DFT results

With r²SCAN, we obtain for In6Al2Sb5PAs2 (Imm2) an enthalpy of mixing ΔH_mix from the Amm2 end members In3AlP3As and In3AlSb3As of 21.52 meV/atom.